DFT results

Y2CrN3 [Immm]; r2SCAN; electrons per atom (filled shells, Y 4d): 1.5; band centre from the Fermi level (filled shells, Y 4d): -2.76 eV; electrons per atom (filled shells, Cr 3d): 4.4; band centre from the Fermi level (filled shells, Cr 3d): -2.74 eV; electrons per atom (filled shells, N 2p): 4.1; band centre from the Fermi level (filled shells, N 2p): -2.90 eV
Rh6AuZn5 [#71]; r2SCAN; electrons per atom (filled shells, Rh 4d): 8.6; band centre from the Fermi level (filled shells, Rh 4d): -2.02 eV; electrons per atom (filled shells, Au 5d): 9.6; band centre from the Fermi level (filled shells, Au 5d): -4.82 eV; electrons per atom (filled shells, Zn 3d): 10; band centre from the Fermi level (filled shells, Zn 3d): -6.78 eV
HoCuGe [#186]; r2SCAN; electrons per atom (filled shells, Ho 5d): 2.2; band centre from the Fermi level (filled shells, Ho 5d): -3.10 eV; electrons per atom (filled shells, Cu 3d): 9.7; band centre from the Fermi level (filled shells, Cu 3d): -3.69 eV; electrons per atom (filled shells, Ge 4s): 1.4; band centre from the Fermi level (filled shells, Ge 4s): -9.25 eV
C10H12F6FeN4O6S2 [#2]; r2SCAN+rVV10; electrons per atom (filled shells, N 2p): 3.6; band centre from the valence band top (filled shells, N 2p): -5.49 eV; electrons per atom (filled shells, H 1s): 0.6; band centre from the valence band top (filled shells, H 1s): -7.05 eV; electrons per atom (filled shells, S 3p): 1.2; band centre from the valence band top (filled shells, S 3p): -7.96 eV
La2BiO2 [I4/mmm]; r2SCAN; electrons per atom (filled shells, Bi 6p): 3.7; band centre from the Fermi level (filled shells, Bi 6p): -1.55 eV; electrons per atom (filled shells, O 2p): 4.7; band centre from the Fermi level (filled shells, O 2p): -4.24 eV
Rb6InAs3 [#11]; r2SCAN+rVV10; electrons per atom (filled shells, Rb 4p): 6.0; band centre from the valence band top (filled shells, Rb 4p): -12.25 eV; electrons per atom (filled shells, In 5s): 1.1; band centre from the valence band top (filled shells, In 5s): -5.46 eV; electrons per atom (filled shells, In 5p): 2.0; electrons per atom (filled shells, As 4s): 1.7
UO2(O2)·4H2O [#15]; r2SCAN+rVV10; electrons per atom (filled shells, U 6d): 1.6; band centre from the valence band top (filled shells, U 6d): -3.28 eV; electrons per atom (filled shells, U 5f): 2.6; band centre from the valence band top (filled shells, U 5f): -1.65 eV; electrons per atom (filled shells, O 2p): 4.7; band centre from the valence band top (filled shells, O 2p): -3.29 eV
Al2Se3 [P3m1]; r2SCAN+rVV10; electrons per atom (filled shells, Al 3p): 1.7; electrons per atom (filled shells, Se 4p): 4.6; band centre from the valence band top (filled shells, Se 4p): -2.59 eV
Cs3Y(PO4)2 [#4]; r2SCAN; electrons per atom (filled shells, Cs 5p): 5.9; band centre from the valence band top (filled shells, Cs 5p): -6.54 eV; electrons per atom (filled shells, Y 4d): 1.2; band centre from the valence band top (filled shells, Y 4d): -3.27 eV; electrons per atom (filled shells, P 3p): 1.1; band centre from the valence band top (filled shells, P 3p): -4.47 eV
C17H16O [P21]; r2SCAN+rVV10; electrons per atom (filled shells, C 2p): 2.9; band centre from the valence band top (filled shells, C 2p): -5.10 eV; electrons per atom (filled shells, H 1s): 0.7; band centre from the valence band top (filled shells, H 1s): -5.99 eV; electrons per atom (filled shells, O 2p): 4.2; band centre from the valence band top (filled shells, O 2p): -4.99 eV
YScAg2 [#123]; r2SCAN; electrons per atom (filled shells, Y 4d): 2.2; band centre from the Fermi level (filled shells, Y 4d): -1.86 eV; electrons per atom (filled shells, Sc 3d): 1.8; band centre from the Fermi level (filled shells, Sc 3d): -1.73 eV; electrons per atom (filled shells, Ag 4d): 9.7; band centre from the Fermi level (filled shells, Ag 4d): -5.28 eV
C14H14BrN [#2]; r2SCAN+rVV10; electrons per atom (filled shells, C 2p): 2.8; band centre from the valence band top (filled shells, C 2p): -4.56 eV; electrons per atom (filled shells, H 1s): 0.7; band centre from the valence band top (filled shells, H 1s): -5.26 eV; electrons per atom (filled shells, N 2p): 3.5; band centre from the valence band top (filled shells, N 2p): -2.67 eV
Rb2MoOF5 [I4mm]; r2SCAN+U; electrons per atom (filled shells, F 2p): 5.6; band centre from the valence band top (filled shells, F 2p): -3.82 eV
DyAlGe [#63]; r2SCAN; electrons per atom (filled shells, Ge 4p): 3.0; band centre from the Fermi level (filled shells, Ge 4p): -2.97 eV
PbU2S5 [#14]; r2SCAN; electrons per atom (filled shells, S 3p): 4.5; band centre from the valence band top (filled shells, S 3p): -3.01 eV
Pb2Pd(SeO3)2Cl2 [P21/c]; r2SCAN; electrons per atom (filled shells, Pb 6s): 1.9; band centre from the valence band top (filled shells, Pb 6s): -5.89 eV; electrons per atom (filled shells, Pb 6p): 0.9; band centre from the valence band top (filled shells, Pb 6p): -3.51 eV; electrons per atom (filled shells, Pd 4d): 8.7; band centre from the valence band top (filled shells, Pd 4d): -1.64 eV